Computed values

r2SCAN predicts that LuPdSn (P-62m) has an optical reflectivity R at 450 nm of 43 %, an optical reflectivity R at 550 nm of 49 %, an optical reflectivity R at 633 nm of 60 % and an optical reflectivity R at 650 nm of 61 %.

r2SCAN+U gives CsAg2CeCl6 (R-3) a mean Bader basin volume V_Bader of Cs of 38.6 Å^3, a mean Bader basin volume V_Bader of Ag of 19.7 Å^3, a mean Bader basin volume V_Bader of Ce of 19.9 Å^3 and a mean Bader basin volume V_Bader of Cl of 32.0 Å^3.

r2SCAN gives FeTeSe (Pmn21) a minimum Fe–Se interatomic distance of 2.53 Å and a minimum Te–Se interatomic distance of 2.65 Å.

r2SCAN gives Nb2FeCo3 (P63/mmc) a minimum Fe–Co interatomic distance of 2.39 Å and a minimum Nb–Co interatomic distance of 2.70 Å.

r2SCAN+rVV10 predicts that CsAgPu2S4 (Cmcm) has an effective density of states for holes at T = 300 K of 5.7e+18 cm^-3, a splitting between the top valence band and the next same-spin band of 0.21 eV and a splitting between the highest spin-up and highest spin-down valence states of 1.26 eV.

r2SCAN predicts that SrCa8Ir2 (C2/m) has an electronic density of states N(EF) with SO coupling of 0.67 per eV per atom.

r2SCAN predicts that La4In5S13 (Pbam) has a S 3p orbital occupancy per atom of 4.6 and a centroid of the occupied S 3p PDOS (EF = 0) of -3.86 eV.

r2SCAN gives Ba2AuGa2 (C2/c) a bandwidth of hyperbolic dispersion of 0.00 eV and an average interband dielectric loss factor ε″ over the 800–2500 nm band of 29.

r2SCAN gives Ba4AuSn (C2/c) a N(EF) of 0.69 per eV per atom.

r2SCAN+rVV10 gives Rb2AgInAs2 (Ibam) a hole effective mass along a of 0.43 m_0, a mh* (∥ c) of 0.52 m_0 and an effective hole mass parallel to b of 12 m_0.

r2SCAN+U gives Ca2FeO4 (I4/mmm) a ρλ figure of merit along the worst transport axis of 366 ×10⁻¹⁶ Ω m² and a transport spin polarization of 100 %.

r2SCAN predicts that Au2AgSb (P4/mmm) has a mean atomic volume of 20 Å³/atom.